DFT results

When MgFeF6 (P-1) (at 300 K) is calculated with r2SCAN+U, the median mean free path Λ of thermal energy carriers is 12 nm, the median group velocity of heat-carrying phonons is 2.9 km s⁻¹ and the median phonon scattering time for heat-carrying modes is 4.0 ps.